First-principles data

## polar orthorhombic (Pca21) HfO₂ with Ti on 6.25% of the cation sites, (001) film, εxx = εyy = -1%, single SQS cell (Hf₃₀Ti₂O₆₄)
r2SCAN+rVV10 results
average dynamical charge of Ti, Born (transverse): 5.17 e
average dynamical charge of Hf, Born (transverse): 5.23 e
average dynamical charge of O, Born (transverse): -2.61 e

## ZrO₂ in the tetragonal P42/nmc phase with 6.25% titanium substitution on the cation sublattice, +3% biaxial strain relative to the polar phase's (111) plane, lowest-energy orientation for this phase, one Zr₃₀Ti₂O₆₄ SQS cell
r2SCAN+rVV10 results
remark: the tetragonal cell is distorted, and is tetragonal only on average
average dynamical charge of Ti, Born (transverse): 5.21 e
average dynamical charge of Zr, Born (transverse): 5.38 e
average dynamical charge of O, Born (transverse): -2.69 e

## HfO₂ in the tetragonal P42/nmc phase with 6.25% titanium substitution on the cation sublattice, zero stress, one Hf₃₀Ti₂O₆₄ special quasirandom structure (SQS)
r2SCAN+rVV10 results
remark: the tetragonal cell is distorted, and is tetragonal only on average; the cell is held, and may deform if free
average dynamical charge of Ti, Born (transverse): 5.04 e
average dynamical charge of Hf, Born (transverse): 5.27 e
average dynamical charge of O, Born (transverse): -2.63 e